B2 CdCa in Pm3̄m, No. 221 | SevenNet-l3i5 (machine-learned potential) | V/N 28.8 Å^3/atom
SnSi2O6 in C222, +2.4% uniaxial strain along [010] | PBEsol | distance from silicon to the furthest atom in its first coordination sphere 1.625 Å | mean ε_trans -0.802 %